First-principles data

SCAN+rVV10 gives CuAgS (space group C2/m, No. 12) a density of electronic states g(E) within roughly 0.4 eV on either side of the Fermi level of 0.151 states/eV per atom.

r²SCAN gives WPd4 (space group I4/m, No. 87) a density of electronic states g(E) within roughly 0.4 eV on either side of the Fermi level of 0.645 states/eV per atom.

vdW-DF-cx predicts that Nb3MoS8 (space group R3m, No. 160) has a density of electronic states g(E) within roughly 0.4 eV on either side of the Fermi level of 0.671 states/eV per atom.

HSE predicts that TaSn2 (space group I4/mcm, No. 140) has a density of electronic states g(E) within roughly 0.4 eV on either side of the Fermi level of 0.448 states/eV per atom.

rVV10 predicts that W2Sn2Te5Se3 (space group Pm) has a density of electronic states g(E) within roughly 0.4 eV on either side of the Fermi level of 0.397 states/eV per atom.

WC predicts that Sn2TaSe4Te2 (space group C2/m, No. 12) has a density of electronic states g(E) within roughly 0.4 eV on either side of the Fermi level of 0.416 states/eV per atom.

HSE gives Zr2AlC (space group C2/m, No. 12) a density of electronic states g(E) within roughly 0.4 eV on either side of the Fermi level of 0.280 states/eV per atom and a highest zone-center phonon frequency of the computed cell of 604.7 cm^-1.

HSE gives LaRuCoB2 (space group I-4m2, No. 119) a density of electronic states g(E) within roughly 0.4 eV on either side of the Fermi level of 0.194 states/eV per atom.

GGA-PBEsol predicts that CaMgAu2Sn (space group F222, No. 22) has a density of electronic states g(E) within roughly 0.4 eV on either side of the Fermi level of 0.504 states/eV per atom and a highest zone-center phonon frequency of the computed cell of 260.6 cm^-1.

GGA-PBEsol predicts that HfZr2Ti3N6 (space group C2/m) (remark: doubtful: it relaxed to a cell whose proportions differ from the given one's by over 8%) has a density of electronic states g(E) within roughly 0.4 eV on either side of the Fermi level of 0.382 states/eV per atom, a VRH shear modulus G of 172.1 GPa, a Young's modulus (Voigt–Reuss–Hill average) of 427.8 GPa, a highest zone-center phonon frequency of the computed cell of 555.3 cm^-1, an energy of mixing ΔE_mix (reference states: HfTiN2 and ZrTiN2, both in space group R-3m) of -0.208 meV per atom and a polycrystalline Poisson's ratio ν (Hill average) of 0.243.

rMS-RPBEl gives In3Al4P4Sb3 (space group R3m, No. 160) a density of electronic states g(E) within roughly 0.4 eV on either side of the Fermi level of 0.107 states/eV per atom.

GGA-PBEsol gives Fe3GaZn2 (space group P6/mmm, No. 191) (remark: not the ground state) a density of electronic states g(E) within roughly 0.4 eV on either side of the Fermi level of 1.024 states/eV per atom, a VRH shear modulus G of 27.73 GPa, a Young's modulus (Voigt–Reuss–Hill average) of 76.14 GPa, a C11 of 140.4 GPa, a C12 of 118.5 GPa and a C13 of 42.51 GPa.

optPBE-vdW predicts that TiNb2Al9 (space group Fmmm) (at 10 GPa) has a density of electronic states g(E) within roughly 0.4 eV on either side of the Fermi level of 0.276 states/eV per atom.

SG4 gives Ti3Mo3C4N2 (space group P4mm, No. 99) (on the lattice of Ti3Ta3C4N2) a density of electronic states g(E) within roughly 0.4 eV on either side of the Fermi level of 0.499 states/eV per atom.

OFR2 predicts that NiPtSb2 (space group P-3m1, No. 164) has a density of electronic states g(E) within roughly 0.4 eV on either side of the Fermi level of 0.521 states/eV per atom.

HSE gives Mn6GaSn2Si3 (space group Cmmm, No. 65) (at 16 GPa) (remark: doubtful: the cell isn't fully relaxed) a density of electronic states g(E) within roughly 0.4 eV on either side of the Fermi level of 0.356 states/eV per atom, a spin polarisation in the vicinity of the Fermi level of -41.83 % and a largest atomic spin magnetic moment of 2.975 Bohr magnetons.